Simulation summary

Formula	Symmetry	Functional	Remark	Alloy formation enthalpy from the P-3m1 parent compounds Li3CeBi2 and Li3LaBi2 [meV/atom]
Li6LaCeBi4	C2/m	DFT-r2SCAN	doubtful: it includes the strain energy of another functional's geometry	-0.213